transition-state theory on ωB97M-V//r2SCAN+rVV10 run on germanium (100)-(2×1) surface passivated with one OH and one H per dimer, OH groups in a line on one side of the dimer row, reaction O-H* + Ti(NMe2)4 → O-Ti(NMe2)3* + HNMe2 (first ligand exchange), 1.28 nm² supercell (remark: r2SCAN+rVV10 missed its lab check on barriers; a lower path may exist) finished: log10 of the rate coefficient in s⁻¹ for crossing the barrier out of the adsorbed state at 100 °C = 10.9, log10 of the rate coefficient in s⁻¹ for crossing the barrier out of the adsorbed state at 200 °C = 11.3, log10 of the rate coefficient in s⁻¹ for crossing the barrier out of the adsorbed state at 300 °C = 11.5, log10 of the rate coefficient in s⁻¹ for crossing the barrier out of the adsorbed state at 400 °C = 11.7
transition-state theory on rev-vdW-DF2//r2SCAN+rVV10 run on α-cristobalite SiO2(101) with 4.9 single Si-OH groups per nm², reaction O-MoCl4* + H2O2 → O-MoCl3(OOH)* + HCl (co-reactant's ligand exchange; following O-H* + MoCl5 → O-MoCl4* + HCl; the grafted Mo is bonded to one O of the surface), 1.63 nm² supercell (remark: r2SCAN+rVV10 missed its lab check on barriers; a lower path may exist; the products lie above the transition state; the saddle may be that of another motion) finished: log10 of the rate coefficient in s⁻¹ for crossing the barrier out of the adsorbed state at 400 °C = 8.8
transition-state theory on r2SCAN+rVV10 run on Cl/NH-terminated β-Si3N4(0001) (6.0 Cl/nm², 6.0 NH/nm²), etch step (*N)2(*NH)SiCl + HF(g) + HF(g) → (*N)2SiClF + *NH2 + HF(g) (HF breaking the Si-N back bond (to *NH), with a second HF as the proton's relay), cell area 1.50 nm² (remark: this method missed its lab check on barriers; a higher saddle may lie on the way; the path runs on past a lower adduct; the products lie above the transition state) finished: common logarithm of the rate coefficient in s⁻¹ for crossing the barrier from the adsorbed state at 25 °C = -16.7, common logarithm of the rate coefficient in s⁻¹ for crossing the barrier from the adsorbed state at 250 °C = -4.5, common logarithm of the rate coefficient in s⁻¹ for crossing the barrier from the adsorbed state at 600 °C = 1.9
transition-state theory on HSE06-D3(BJ)//r2SCAN+rVV10 run on hydroxylated bixbyite In2O3(111), with 3.4 bridging OH per nm², reaction O-H* + Ta(NMe2)5 → O-Ta(NMe2)4* + HNMe2 (first ligand exchange), 1.78 nm² cell (remark: r2SCAN+rVV10 missed its lab check on barriers; a barrierless path may exist) finished: log10 of the rate coefficient in s⁻¹ for crossing the barrier out of the adsorbed state at 100 °C = 11.1, log10 of the rate coefficient in s⁻¹ for crossing the barrier out of the adsorbed state at 200 °C = 11.4, log10 of the rate coefficient in s⁻¹ for crossing the barrier out of the adsorbed state at 300 °C = 11.5, log10 of the rate coefficient in s⁻¹ for crossing the barrier out of the adsorbed state at 400 °C = 11.6
transition-state theory on r2SCAN+rVV10 run on hydroxylated alpha-Al2O3 (0001) surface with 15.3 bridging OH groups per square nanometre, reaction O-WCl4* + H2O → O-WCl3(OH)* + HCl (co-reactant's ligand exchange; following O-H* + WCl5 → O-WCl4* + HCl; the grafted W is bonded to one O of the surface), 1.37 nm² supercell (remark: this method missed its lab check on barriers) finished: log10 of the rate coefficient in s⁻¹ for crossing the barrier out of the adsorbed state at 300 °C = 5.1, log10 of the rate coefficient in s⁻¹ for crossing the barrier out of the adsorbed state at 400 °C = 6.1
transition-state theory on r2SCAN+rVV10 run on amorphous HfF4, ligand transfer F* + TiCl4 → Cl* + TiFCl3, which hands Cl to a top Hf atom (originally bonded to 6 F), 1.39 nm² cell (remark: this method missed its lab check on barriers; a higher saddle may lie on the way; a lower path may exist; one site of one small amorphous model; the products lie above the transition state) finished: log10 of the unimolecular rate constant in s⁻¹ at 150 °C, adsorbed state to transition state = 10.3, log10 of the unimolecular rate constant in s⁻¹ at 250 °C, adsorbed state to transition state = 10.7, log10 of the unimolecular rate constant in s⁻¹ at 350 °C, adsorbed state to transition state = 10.9
transition-state theory on HSE06-D3(BJ)//r2SCAN+rVV10 run on GaN (10-10) surface, otherwise clean, reaction C2H5* + H* → C2H6(g) (recombinative desorption) at two top atoms that face each other across a trough (Ga-C2H5 and N-H), 1.32 nm² supercell (remark: r2SCAN+rVV10 missed its lab check on barriers) finished: base-10 logarithm of the rate constant (s⁻¹) at 700 °C, with the start of the path as the reference state = 5.5, base-10 logarithm of the rate constant (s⁻¹) at 900 °C, with the start of the path as the reference state = 6.8, base-10 logarithm of the rate constant (s⁻¹) at 1100 °C, with the start of the path as the reference state = 7.7
transition-state theory on rev-vdW-DF2//r2SCAN+rVV10 run on pristine Rh(111) surface, reaction RuO4 → RuO3* + O* (dissociative adsorption), 0.99 nm² supercell (remark: r2SCAN+rVV10 missed its lab check on barriers; a barrierless path may exist; its electronic state is in doubt; r2SCAN+rVV10's magnetism here may be an artefact) finished: log10 of the rate coefficient in s⁻¹ for crossing the barrier out of the adsorbed state at 100 °C = 5.2, log10 of the rate coefficient in s⁻¹ for crossing the barrier out of the adsorbed state at 200 °C = 6.8, log10 of the rate coefficient in s⁻¹ for crossing the barrier out of the adsorbed state at 300 °C = 7.9, log10 of the rate coefficient in s⁻¹ for crossing the barrier out of the adsorbed state at 400 °C = 8.6
transition-state theory on rev-vdW-DF2//r2SCAN+rVV10 run on AlN (0001) surface, H-covered, reaction H* + H* → H2(g) (recombinative desorption) at two neighbouring top atoms (Al-H and Al-H), 0.75 ML H (per top-layer atom), cell area 1.00 nm² (remark: r2SCAN+rVV10 missed its lab check on barriers; a higher saddle may lie on the way; the products lie above the transition state) finished: lg(k/s⁻¹) for passage through the transition state at 1100 °C = 5.6, lg(k/s⁻¹) for passage through the transition state at 1350 °C = 6.8, lg(k/s⁻¹) for passage through the transition state at 1600 °C = 7.7
transition-state theory on r2SCAN+rVV10 run on pristine Cu(111) surface, reaction Ni(CO)4 → Ni(CO)3* + CO* (dissociative adsorption), 0.88 nm² supercell (remark: this method missed its lab check on barriers) finished: log10 of the rate coefficient in s⁻¹ for crossing the barrier out of the adsorbed state at 100 °C = 11.8, log10 of the rate coefficient in s⁻¹ for crossing the barrier out of the adsorbed state at 200 °C = 12.0, log10 of the rate coefficient in s⁻¹ for crossing the barrier out of the adsorbed state at 300 °C = 12.1, log10 of the rate coefficient in s⁻¹ for crossing the barrier out of the adsorbed state at 400 °C = 12.2
transition-state theory on r2SCAN+rVV10 run on Cl/Si0.5Ge0.5(100)-(2×1) at a coverage of one Cl on each dimer atom, etch step (*Ge)GeCl3 + *Si-Cl → *Ge-*Si + GeCl4(g), where the two that stay were already bonded before the step (GeCl4 leaving, with a neighbour's Cl; once the site has reacted with 2 HCl), at the Ge initially coordinated to three Cl (2.15, 2.15, 2.16 Å) and one Ge (2.49 Å), cleavage of its 2.49 Å bond, 1.22 nm² surface cell (remark: this method missed its lab check on barriers; includes the strain of a crowded layer; one random arrangement of the alloy; the products lie above the transition state) finished: barrier-crossing rate constant at 25 °C, expressed as log10(k/s⁻¹) = -12.9, barrier-crossing rate constant at 250 °C, expressed as log10(k/s⁻¹) = -1.3, barrier-crossing rate constant at 600 °C, expressed as log10(k/s⁻¹) = 4.9
transition-state theory on HSE06-D3(BJ)//r2SCAN+rVV10 run on Si(100)-(2×1), with one F on each dimer atom, etch step (*Si)SiF3 + Br(g) → *Si• + SiBrF3(g) (Br• breaking the last Si-Si back bond; once the site has reacted with 2 F2), 1.18 nm² cell (remark: this method missed its lab check on barriers; a barrierless path may exist; its electronic state is in doubt; semilocal DFT tends to lower or remove radicals' barriers) finished: log10 of the unimolecular rate constant in s⁻¹ at 25 °C, adsorbed state to transition state = 2.8, log10 of the unimolecular rate constant in s⁻¹ at 250 °C, adsorbed state to transition state = 6.8